DFT results

HfZrO4 (space group P21/c), (001) surface, 10.7 Å film by PBEsol => calculated band gap 3.57 eV